Computed values

formula	space group	theory	result
GaNiRh2	P4/mmm	r²SCAN	d ln μ/d ln V of the magnetic moment μ 0.93; bulk modulus −V(∂P/∂V) 220 GPa
ordered Ag3Ta0.5Nb0.5Te4	P-4m2	r2SCAN+rVV10	4d orbital population per Ag atom (occupied states) 9.8; Ag 4d-band center vs. VBM (occupied states) -4.43 eV; 5d orbital population per Ta atom (occupied states) 4.0; Ta 5d-band center vs. VBM (occupied states) -2.50 eV; 4d orbital population per Nb atom (occupied states) 4.3; Nb 4d-band center vs. VBM (occupied states) -2.43 eV
SnCuPd4	C2/m	r²SCAN	single-crystal elastic constant C46 -16.1 GPa
CmVS3	Pnma	HSE	theoretical Eg (direct) 0.86 eV; theoretical electronic band gap Eg with SOC included 0.84 eV